Calculated properties

Task: estimate the vdW-DF3-opt2 result for ZrPd₂Sb in P6₃/mmc, #194.
Answer: DOS near EF (about ±0.4 eV) 0.564 states/eV per atom

Q: What does PBEsol give for Ti₂Pd₉Ge in P4/mmm, #123?
A: The DOS near EF (about ±0.4 eV) is 0.336 states/eV per atom.

Task: estimate the HSE06 result for a neutral Al antisite on the Pt site (Al_Pt) (4-fold site) in Ca₂Pt₃CuAl₄ in P4̄m2, #115 (simulation box of 30 atoms).
Answer: DOS near EF (about ±0.4 eV) 0.385 states/eV per atom

Q: What does r2SCAN give for Sr₈TeSe₅ in C2/m, #12?
A: The DOS near EF (about ±0.4 eV) is 0.231 states/eV per atom and the mixing enthalpy with respect to R3̄m Sr₄Te₃ and R3̄m Sr₄Se₃ is 11.37 meV/atom.

Task: estimate the r2SCAN+rVV10 result for TiWB2 in Amm2.
Answer: DOS near EF (about ±0.4 eV) 0.209 states/eV per atom

Q: What does r2SCAN+SOC give for a neutral missing Hf atom (v_Hf) (6-fold site) in Hf₃B₂Bi in P6₃/mmc, #194 (simulation box of 36 atoms)?
A: The DOS near EF (about ±0.4 eV) is 0.434 states/eV per atom.

Q: What does HSE06 give for Ca₂Ag in Pnma, #62?
A: The DOS near EF (about ±0.4 eV) is 0.656 states/eV per atom.

Task: estimate the SG4 result for a neutral Cu antisite on the Ti site (Cu_Ti) in TiPtAuCu in I4̄m2, #119 (simulation box of 32 atoms).
Answer: DOS near EF (about ±0.4 eV) 0.585 states/eV per atom

Q: What does MS0 give for a neutral missing Ir atom (v_Ir) in Hf₂Cr₃Ir in P6₃/mmc, #194 (simulation box of 36 atoms)?
A: The DOS near EF (about ±0.4 eV) is 0.940 states/eV per atom.

Q: What does AM05 give for a neutral missing Sn atom (v_Sn) (site 1 of 2) in beta-LiSn in I4₁/amd, #141 (simulation box of 24 atoms)?
A: The DOS near EF (about ±0.4 eV) is 0.324 states/eV per atom.

Q: What does TM give for IrPt₄Ni₇ in P3̄m1, #164?
A: The DOS near EF (about ±0.4 eV) is 1.229 states/eV per atom, the spin polarisation in the vicinity of the Fermi level is -47.60 % and the maximum site-projected spin moment is 0.826 Bohr magnetons.

Q: What does PBEsol give for Hf₂PdNi₃Al₂ in P3m1, #156?
A: The DOS near EF (about ±0.4 eV) is 0.571 states/eV per atom.

Q: What does r2SCAN+rVV10 give for V₅MoSi₂ in P4̄m2, #115?
A: The DOS near EF (about ±0.4 eV) is 1.013 states/eV per atom.

Task: estimate the r2SCAN+rVV10 result for C replacing B (C_B) (site 3 of 4) in FeCo₂NiB₄ in Pm, #6 (1 in every 16 substituted).
Answer: DOS near EF (about ±0.4 eV) 0.351 states/eV per atom

Q: What does r2SCAN+SOC give for Sr3Sn4Sb in I4/mcm?
A: The DOS near EF (about ±0.4 eV) is 0.451 states/eV per atom.

Task: estimate the MS-PBEl result for neutral N in an interstitial position (Nᵢ) in Mg₂AuAg in P4/mmm, #123 (simulation box of 32 atoms).
Answer: DOS near EF (about ±0.4 eV) 0.284 states/eV per atom

Q: What does PBEsol give for Li substituting for Au in TiRhPtAu in I-4m2 (1 in 8)?
A: The DOS near EF (about ±0.4 eV) is 0.612 states/eV per atom.

Q: What does TPSS give for Nb replacing Ta (Nb_Ta) (site 1 of 2) in Ta₂MoSi₂C₅ in P3m1, #156 (25% Nb doping)?
A: The DOS near EF (about ±0.4 eV) is 0.431 states/eV per atom.

Task: estimate the HSE06 result for a neutral missing Ru atom (v_Ru) in Ru₂CoAl₃ in P4/mmm, #123 (simulation box of 24 atoms).
Answer: DOS near EF (about ±0.4 eV) 0.336 states/eV per atom

Q: What does PBEsol+SOC give for Ca replacing Ta (Ca_Ta) in 2H-tantalum diselenide in P6₃/mmc, #194 (1 in every 8 substituted)?
A: The DOS near EF (about ±0.4 eV) is 0.590 states/eV per atom.

Q: What does vdW-DF3-opt1 give for Au substituting for Ni in FeNiAl2 in P4/mmm (1 in 8)?
A: The DOS near EF (about ±0.4 eV) is 0.560 states/eV per atom.

Task: estimate the PBEsol result for a neutral missing O atom (v_O) (site 1 of 2) in Nb₃WO₆ in P1, #1 (simulation box of 30 atoms) (remark: doubtful: it relaxed to a cell whose proportions differ from the given one's by over 8%).
Answer: DOS near EF (about ±0.4 eV) 0.601 states/eV per atom

Q: What does r2SCAN+rVV10 give for a neutral O vacancy in Ba2ScIrO6 in Fm-3m (30-atom cell)?
A: The DOS near EF (about ±0.4 eV) is 0.273 states/eV per atom, the spin polarisation in the vicinity of the Fermi level is -80.11 %, the M_tot per cell is 6 Bohr magnetons and the maximum site-projected spin moment is 1.111 Bohr magnetons.

Q: What does HSE06 give for Hf4Cu4Ge2Si2BiSb3 in Fmm2?
A: The DOS near EF (about ±0.4 eV) is 0.185 states/eV per atom.

Task: estimate the HSEsol result for a neutral Au antisite on the Zn site (Au_Zn) in Y₄Au₃Zn in P4/mmm, #123 (simulation box of 32 atoms).
Answer: DOS near EF (about ±0.4 eV) 0.480 states/eV per atom

Q: What does HSE06 give for Zr4NbZn5 in P4/mmm?
A: The DOS near EF (about ±0.4 eV) is 0.389 states/eV per atom.

Task: estimate the r2SCAN+SOC result for Sr replacing Ca (Sr_Ca) in Ca₂LaAl₉ in R3̄m, #166 (1 in every 8 substituted).
Answer: DOS near EF (about ±0.4 eV) 0.414 states/eV per atom

Q: What does HSEsol give for Ti₂ZnSn in P4/mmm, #123?
A: The DOS near EF (about ±0.4 eV) is 0.519 states/eV per atom.

Task: estimate the rev-vdW-DF2 result for a neutral S vacancy (site 7 of 7) in Ta2Mo2S7Te in P3m1 (36-atom cell).
Answer: DOS near EF (about ±0.4 eV) 0.447 states/eV per atom

Task: estimate the rMS-RPBEl result for NbO-type tungsten mononitride.
Answer: DOS near EF (about ±0.4 eV) 0.283 states/eV per atom

Q: What does HSE06 give for F substituting for O (site 2 of 3) in Ba2Ir3O8 in C2/m (1 in 16) (remark: doubtful: the average over energy may be far from the value at the Fermi level itself, and can even change the other way)?
A: The DOS near EF (about ±0.4 eV) is 0.203 states/eV per atom.

Task: estimate the HSE12 result for Al replacing Ge (Al_Ge) in Ti₃Ge in I4/mmm, #139 (1 in every 9 substituted).
Answer: DOS near EF (about ±0.4 eV) 0.542 states/eV per atom